Mg2PH (space group R-3m) was studied in r2SCAN, where its density equals 2.285 g/cm³, its mean distance to the nearest neighbour equals 2.530 Å, its lattice constant a equals 4.023 Å and its mean distance from the P site to its 6 nearest neighbours equals 2.585 Å.
Within r2SCAN+D3(BJ), Al2PAsO8 (space group Cmmm) (on the lattice of Al2PSbO8) is found to have a static dielectric constant of 14.1.
Within PBEsol, LiSr2AgSb2 (space group P-6m2) is found to have a lowest optical phonon at the zone centre (negative if imaginary) of 29.95 cm⁻¹.
AgSnGaF6 (space group P3) was studied in rVV10, where its density equals 5.485 g/cm³, its mean distance to the nearest neighbour equals 2.059 Å, its lattice constant a equals 5.675 Å, its lattice constant c equals 4.454 Å and its mean distance from the Ag site to its 6 nearest neighbours equals 2.536 Å.
InGa2AlAs4 (space group Pmm2) (+2.4% biaxial strain in the (100) plane) was studied in HSE06 (remark: without LO-TO splitting), where its highest zone-center phonon frequency equals 364 cm-1.
NbRhSi (space group F-43m) was studied in HSE06 (remark: doubtful: it includes the strain energy of another functional's geometry), where its formation energy equals -0.86 eV/atom.
ZrAuGa (space group P6_3mc) was studied in HSE06 (remark: doubtful: it includes the strain energy of another functional's geometry), where its energy relative to the F-43m structure equals -61.03 meV/atom.
Y2Au3Si (space group R-3m) was studied in r2SCAN+SOC, where its volume equals 19.7 Å³/atom.
Nb6Pt3CuNi2 (space group C2/m) was studied in HSE06, where its computed band gap equals 0.00 eV.
Within SevenNet-0 (machine-learned potential), TiTaWAl (space group Imm2) is found to have a highest zone-centre vibration of the computed cell of 258.9 cm⁻¹.
Within r2SCAN+D3(BJ), InGaSe2I2 (space group Cm) (-1.5% biaxial strain in the (010) plane) is found to have a volume of 32.7 Å³/atom.
Ba3Sc2Cu2O5Se2 (space group I4/mmm) was studied in PBEsol (remark: without LO-TO splitting), where its highest zone-center phonon frequency equals 713 cm-1.
Within optB88-vdW, ordered Mg0.5Cd0.5GeBiAs (space group C2) (remark: doubtful: it includes the strain energy of another functional's geometry) is found to have a formation energy of 0.00 eV/atom.
Within HSE06, TiNbVBi (space group I4/mmm) is found to have a density of states within about 0.2 eV of the Fermi level of 0.442 states/eV per atom.
Within HISS, Cu2Al (space group Fm-3m) is found to have a computed band gap of 0.00 eV.
Within MACE-MPA-0 (machine-learned potential), ordered GaP0.25As0.5Sb0.25 (space group R3m) is found to have a bulk modulus of 59 GPa.
Within DSH, PNS (space group P32) is found to have a computed smallest direct gap of 4.435 eV.
Within MACE-MPA-0 (machine-learned potential), CaMg2N2O8 (space group P-3) is found to have a lowest optical phonon at the zone centre (negative if imaginary) of -95.51 cm⁻¹.
Ca2Mg3Pd2 (space group C2/m) (+2% biaxial strain in the (001) plane, other dimensions held) was studied in PBEsol, where its density of states within about 0.2 eV of the Fermi level equals 0.516 states/eV per atom, its energy relative to the unstrained cell equals 5.959 meV/atom and its mean in-plane stress, positive in tension equals 2.026 GPa.
ordered Hg0.125Zn0.875S0.75Te0.25 (space group P3m1) was studied in PET-OMat-S+D3(BJ) (machine-learned potential), where its lowest optical phonon at the zone centre (negative if imaginary) equals 21.10 cm⁻¹, its mean lattice thermal conductivity at 300 K equals 3.025 W/(m K), its lattice thermal conductivity across the c axis at 300 K equals 3.819 W/(m K), its lattice thermal conductivity along the c axis at 300 K equals 1.436 W/(m K) and its mean lattice thermal conductivity at 300 K with a single isotope of each element equals 3.096 W/(m K).
Within PBEsol, LuNbS2O2 (space group C2) is found to have a mean electron effective mass of 0.82 m_e.
Within MACE-MPA-0 (machine-learned potential), Pb2ZnSn3Se6 (space group C2/m) (remark: without LO-TO splitting) is found to have a highest zone-center phonon frequency of 249 cm-1.
Within PBEsol, Mg4N2BrI (space group R-3m) (remark: without LO-TO splitting) is found to have a highest zone-center phonon frequency of 517 cm-1.
Within HSE06, Ta2MoRh (space group P4/mmm) (remark: doubtful: differences from other cells or methods may come from unequal k-meshes, smearings or other settings) is found to have a lowest optical phonon at the zone centre (negative if imaginary) of 102.7 cm⁻¹.
AlGa3S4 (space group C2) was studied in PBEsol, where its mean electron effective mass equals 0.31 m_e.
Within HSE06+D3(BJ), ZrTiSnS6 (space group Cm) is found to have a computed smallest direct gap of 1.333 eV and a hole mass (harmonic mean over directions) of 0.602 m_e.
Within r2SCAN, Mg5ZnO6 (space group P-3m1) (+0.75% biaxial strain in the (0001) plane) is found to have a computed smallest direct gap of 4.228 eV.
Within PBEsol, Ga2Al4N3As3 (space group Pmm2) is found to have a lowest optical phonon at the zone centre (negative if imaginary) of 54.49 cm⁻¹.
TiAg3 (space group P6_3/mmc) was studied in EAM (force field), where its elastic Debye temperature equals 246.7 K.
MgCdSSe (space group Pmm2) (at 1.5 GPa) was studied in r2SCAN, where its lattice constant a equals 4.141 Å, its lattice constant b equals 4.161 Å, its lattice constant c equals 5.808 Å, its density equals 4.111 g/cm³, its mean distance to the nearest neighbour equals 2.490 Å and its shortest distance from Mg to its first shell of neighbours equals 2.441 Å.
Within HSE06, Ta3Mo (space group P4/nmm) is found to have a computed band gap of 0.00 eV.
Sr3CaLi2 (space group P4/mmm) was studied in SevenNet-0 (machine-learned potential), where its bulk modulus equals 11 GPa.